Calculated properties

| Crystal | Space group | System | Method | Remark | Result |
|---|---|---|---|---|---|
| surface of amorphous HfO$_{2}$, initially bare, where 5.0 O per nm² are each replaced by 2 F | - | recoil ejection of HfF5 from the surface, collective kick of the HfF$_{5}$ unit (shared ligands in) along the surface normal, outward, 1 Hf–F and 4 F–Hf bonds to the surface, Hf at −1.87 Å relative to the highest atom, 1.19 nm² cell, 0 K | DFT-r2SCAN | not checked against measurements; a learned potential made the glass | single-point removal energy of neutral HfF$_{5}$ with no geometry optimization 13.01 eV |
| amorphous In-Ga-Zn oxide (In:Ga:Zn = 3:2:1) | - | Zn atom (bonded to 4 O; 2.64 Å from the defect) at interstitial H (charge -1; as a hydroxyl; nearest metals In at 2.6 Å, Zn at 2.6 Å, In at 2.7 Å, Ga at 2.8 Å and Ga at 3.0 Å) | DFT-r2SCAN | such values missed their lab check; a learned potential made the glass; it may ionize in a larger cell; metals trap two of the electrons, and in HSE06 such forms are almost never as stable as charge +1 | ⁶⁷Zn quadrupolar coupling constant C_Q 28.1 MHz; asymmetry parameter η of the electric field gradient tensor 0.58 |
| a Si dangling bond (backed by three C) near the interface of SiO2 on the polar faces of 4H-SiC | - | 0.8 Å into the 4H-SiC from interface 1, the Si face, (0001), of 4H-SiC against SiO2, total charge 0, reaction: Si-F → bare Si + F in a nearby bond | RPBE + transition-state theory with a kT/h prefactor | one path at one site in one model; the bonds that change differ from those named; not checked against measurements | decimal log of the forward reaction rate in 1/s at 125 °C -7.0; decimal log of the forward reaction rate in 1/s at 400 °C 1.4; common logarithm of the reverse rate per second at 125 °C 9.5; common logarithm of the reverse rate per second at 400 °C 11.1 |
| glassy In$_{2}$O$_{3}$ | - | O atom (bonded to 3 In; 3.85 Å from the defect) at an O vacancy holding one H (charge -1; as H on metal; the missing O was bonded to 3 In; nearest metals In at 1.7 Å, In at 1.9 Å, In at 2.2 Å, In at 3.3 Å and In at 3.7 Å) | DFT-r2SCAN | not checked against measurements; a learned potential made the glass; the structure isn't a minimum in HSE06; it may ionize in a larger cell; metals trap two of the electrons, and in HSE06 such forms are almost never as stable as charge +1; without the cell's charged background, about 0.2 eV higher per unit of positive charge; with the core hole its sign may differ | O 1s binding energy shift in the initial-state approximation, relative to the O mean in the pristine film -0.55 eV; initial-state chemical shift of the O 1s XPS binding energy from the same atom's defect-free value -0.10 eV |
| low-density amorphous InGaZnO$_{4}$ (5.24 g/cm³) | - | O atom (neighbours Ga at 1.81 Å (which has 4 O), In at 2.06 Å (5 O), In at 2.11 Å (6 O); 2.13 Å from the defect) at an O vacancy (charge +2; the missing O was bonded to 1 In, 1 Ga and 1 Zn; nearest metals Ga at 2.4 Å, In at 2.5 Å, Zn at 2.6 Å, Ga at 2.8 Å and Zn at 3.3 Å) | r²SCAN with half a core hole | such values missed their lab check; a learned potential made the glass | chemical shift of the O K absorption edge onset vs. the same atom with the defect absent 0.66 eV; E$_{centroid}$(with defect) − E$_{centroid}$(without defect) for the same atom's O K-edge absorption 0.06 eV |
| gaseous Al(OEt) | - | name: ethoxoaluminium | binary-encounter-Bethe (BEB) theory on G0W0 levels//ωB97X-D3(BJ) | not checked against measurements | Maxwellian electron-impact ionization rate coefficient at T$_{e}$ = 2 eV 5.4e-16 m³/s; Maxwellian electron-impact ionization rate coefficient at T$_{e}$ = 3 eV 3.5e-15 m³/s; Maxwellian electron-impact ionization rate coefficient at T$_{e}$ = 5 eV 1.9e-14 m³/s; Maxwellian electron-impact ionization rate coefficient at T$_{e}$ = 10 eV 8.8e-14 m³/s |
| otherwise H-covered cubic SiC(001)-2×1 (3C polytype) | - | reaction C2H2(g) → C2H2* (addition to dangling bonds; one C atom bonds to the bare site) at a bare Si atom, next to an H-covered Si atom, in-plane cell area 1.52 nm² | ωB97M-V//r²SCAN+rVV10 | not checked against measurements | pre-reaction adsorption energy, negative when bound -0.21 eV; energy change on going from the separated reactants to the product -1.05 eV |
| indium zinc oxide (amorphous, 5 In per 1 Zn) | - | O atom (bonded to 3 In and 1 Zn; 3.07 Å from the defect) at an O vacancy holding two H (charge +2; as one H on metal and a hydroxyl; the missing O was bonded to 2 In and 1 Zn; nearest metals Zn at 1.9 Å, In at 2.3 Å, In at 2.5 Å, Zn at 2.7 Å and In at 3.4 Å) | DFT-r2SCAN | such values missed their lab check; a learned potential made the glass | C_Q (e²qQ/h) of ¹⁷O 3.76 MHz; asymmetry parameter η of the electric field gradient tensor 0.38 |
| rhombohedral InGaZnO$_{4}$ (R3m) with Sb substituting for 11.1% of the Zn (1.4×10²¹ dopants per cm³) | - | crystal with separate Ga and Zn layers, neutral dopants in a periodic supercell, undoped r2SCAN lattice parameters, C$_{s}$ site symmetry, without SOC | TASK on r²SCAN geometries | not checked against measurements; another form is close in energy, and other methods may prefer it | Fermi energy above the conduction band edge for jellium doping of the pure host to the same electron density 1.262 eV |
| indium zinc oxide (amorphous, 1 In per 3 Zn) | - | In atom (bonded to 6 O at 2.10 to 2.37 Å), quenched sample no. 6, free of defects | HSE06 on r²SCAN geometries | such values missed their lab check, which had only other elements; a learned potential made the glass; the sign means little, as η is near 1 | ¹¹⁵In quadrupole coupling C_Q (eQV_zz/h) 251 MHz |
| zinc-blende ZnS | - | vacancy–Cl defect pair (V$_{S}$–Cl$_{S}$), lowest formation energy configuration for each q | DFT-HSE06 | it may have changed its form; not checked against measurements | change in charged-state formation energy at E$_{F}$ = VBM, q = +1, hydrostatic ΔV/V = +1.5% 3 meV |
| reaction HfH(Cp)* → HfH* + (Cp)* on Hf/N-terminated HfN(100) | - | - | rev-vdW-DF2 | - | transition-state Hf–C bond length for the bond being broken 3.96 angstrom; magnitude of the TS imaginary frequency with the slab atoms held fixed 93 cm-1; Bader charge on the adsorbate in the transition state (net) -0.73 e; ZPE correction to the forward barrier -0.04 eV |
| ordered Ga$_{0.25}$Al$_{0.75}$P | #215 | K interstitial, alloy with ordered site occupancies | DFT-HSE06 | - | nearest-neighbour K–Al distance, charge state +1 2.64 angstrom |
| cubic Y2O3 | Ia-3 | interstitial Pd, in the lowest form on its migration path | DFT-PBEsol | a rival form or path lies close; not checked against measurements | V$_{rel}$ (q = 0) 15.7 Å^3 |
| Al$_{2}$SiO$_{5}$ film on the GaN(0001) substrate | - | Ga atom (bonded to 1 O at 1.91 Å and 3 N at 1.92 to 1.96 Å; bonded to the added O; 1.6 Å into the GaN from the interface at the N face (000-1) of GaN) at an N dangling bond (backed by three Ga) with O in place of the N (charge 0; 1.2 Å into the GaN from the interface at the N face (000-1) of GaN) in a stack | r²SCAN ΔSCF on HSE06 geometries | atoms' shifts narrowly missed their lab check; one small model of the interface | Ga 2p XPS peak shift towards higher binding energy from the mean peak position inside defect-free GaN 0.33 eV |
| Ru(0001) with a (2×2) O adlayer at quarter-monolayer coverage in hcp hollows | - | band of the symmetric C-H stretch of CH3 bonded to N (one mode per cell) at the reacting site after the step SiMe3(NMe2) → SiMe3* + NMe2*, simulation cell of 1.0 nm² | DFT-PBEsol | not checked against measurements; the product may have lower forms | infrared band strength per cell for out-of-plane polarisation 8.0 km/mol |
| CuAu-I ordered In$_{0.5}$Ga$_{0.5}$As | #115 | Pd interstitial migration, an ordered alloy, path: the lowest for long-range travel within one plane, charge 0 | DFT-HSE06 | a rival form or path lies close; not checked against measurements | pressure derivative of the migration barrier, dE_m/dP 4.4 Å^3; slope of migration energy vs. tensile biaxial strain in the (001) plane -10 meV/%; ∂E$_{a}$/∂ε for uniaxial [100] tension, tetragonal setting, tensile strain positive -5 meV/% |
| antiferrodistortive SrTiO$_{3}$ | - | vacancy–La defect pair (V$_{Ti}$–La$_{Sr}$), in the q = -3 charge state | DFT-r2SCAN | - | Bader partial charge q on one oxygen atom lying 3.5 Å from the defect center -1.31 e; Bader partial charge q on one oxygen atom lying 3.6 Å from the defect center -1.32 e; Bader partial charge q on one strontium atom lying 4.0 Å from the defect center 1.62 e; avg. Bader charge (2 O sites, 4.4 Å from defect center) -1.31 e; Bader partial charge q on one oxygen atom lying 4.5 Å from the defect center -1.31 e; avg. Bader charge (3 Ti sites, 4.9 Å from defect center) 2.24 e |
| Ruddlesden-Popper phase Ba$_{5}$Hf$_{4}$O$_{13}$ | - | stress-free, space group Ccce, the ideal Ruddlesden-Popper cell's axes a ≤ b, single domain at 0 K and fixed strain | DFT (LDA) | not checked against measurements; its symmetry isn't settled | b-axis relative permittivity between −1 and +1 MV/cm 40.7; change in polarization along b on applying 1 MV/cm 3.52 μC/cm2; dielectric energy density at an applied field of 1 MV/cm in the b direction 1.75 J/cm³ |
| Ga dangling bond with two Sb and one O back-bond near the Al$_{2}$O$_{3}$/Ga-terminated GaSb(001) interface | - | 0.2 Å into the GaSb from interface 1, the upper cation-terminated (001) face of GaSb against Al2O3, total charge 0, reaction: Ga• + H2O → Ga-OH + H | r²SCAN+rVV10 | one path at one site in one model; the released atom ends up bonded, not free; the reactants have a lower arrangement; the products have a lower arrangement; not checked against measurements | ΔE = E$_{final}$ − E$_{initial}$ -0.41 eV |
| the gas-phase addition MoO2(acac)2 + HCHO → Mo(HCOO)(acac)2(OH) | - | acac: acetylacetonate | ωB97X-D3(BJ) | - | TS entropy for step 1 of 2 at 298 K and 1 bar relative to the separated reactants, triplet path -156.1 J/(mol K); ΔZPE‡ of step 1 of 2, triplet, vs. separated reactants 0.5 kJ/mol |
| the reaction Ni(Me-amd)2* + H* → Ni(Me-amd)* + HMe-amd* on Al-terminated NiAl(100) | - | HMe-amd: N,N'-dimethylacetamidine, Me-amd: N,N'-dimethylacetamidinate | harmonic transition-state theory on rev-vdW-DF2 | this method missed its lab check on barriers; a lower path, on which other bonds change too, may exist; the barrier may be far too high, as the path may not begin at the reactant's lowest pose | log10(k$_{f}$/s⁻¹) at 200 °C, per site at unit coverages -3.8; log10(k$_{f}$/s⁻¹) at 300 °C, per site at unit coverages -0.9; log10(k$_{f}$/s⁻¹) at 400 °C, per site at unit coverages 1.2; log10(k$_{rev}$/s⁻¹) at 300 °C, per site at unit coverages -4.5 |
| hydroxylated β-Ga$_{2}$O$_{3}$(010) with 5.8 terminal and 5.8 bridging OH/nm² | - | reaction O-H* + Ta(NMe2)5 → O-Ta(NMe2)4* + HNMe2 (first ligand exchange), surface supercell of 1.37 nm² | rev-vdW-DF2//r²SCAN+rVV10 | r2SCAN+rVV10 missed its lab check on barriers | E$_{a}$ (relative to the adsorbed state) 0.39 eV; transition-state energy relative to the separated reactants -0.49 eV |
| amorphous InGaZnO_x (In/Ga/Zn molar ratio 10/1/1) | - | O atom (bonded to 3 In; 2.76 Å from the defect) at interstitial H (charge +1; as a hydroxyl; nearest metals In at 2.7 Å, In at 2.7 Å, In at 2.7 Å, In at 3.2 Å and In at 3.2 Å) | LAK on r²SCAN geometries | such values missed their lab check; a learned potential made the glass; the structure isn't a minimum in HSE06 | C_Q (e²qQ/h) of ¹⁷O 4.16 MHz |